First-principles data

According to PBEsol, sodium iron trifluoride in Cmcm (+1% uniaxial strain parallel to [010]) has a distance from Fe to its farthest first-shell neighbor of 2.091 Å and an average lateral strain of -0.380 %.
According to HSE06, Hf4MoC2N3 in I4mm (remark: doubtful: it includes the strain energy of another functional's geometry) has an E_form of -1.24 eV atom⁻¹.
According to r2SCAN, Ta4Re in I4/m (pressure: 5 GPa) has a mean density of states in a window of roughly ±0.2 eV centred on E_F of 0.750 states/eV per atom.
According to HSE06, Li2SnGeS4 in Cm (-0.5% (100) biaxial strain) has a calculated E_g of 2.71 eV.